DFT results

We ran self-consistent phonons (a learned potential corrected by r2SCAN+rVV10, on DFT's structure as the potential relaxed it when warm) on HgGe3Si4As2 [P-3m1] and found that its temperature from which it is stable by SCPH in a potential corrected to r2SCAN is 0.0 K, its anharmonicity σ, without zero-point motion, at 300 K by SCPH in a potential corrected to r2SCAN is 0.18, its static frequency of the softest mode that doubles the cell at 300 K by SCPH in a potential corrected to r2SCAN is 15 cm⁻¹, its static frequency of the lowest optical mode at Γ at 300 K by SCPH in a potential corrected to r2SCAN is 9 cm⁻¹, its static frequency of the lowest optical mode at Γ, if it's polar, at 300 K by SCPH in a potential corrected to r2SCAN is 9 cm⁻¹ and its lowest static frequency in the superlattice at 300 K by SCPH in a potential corrected to r2SCAN is 9 cm⁻¹.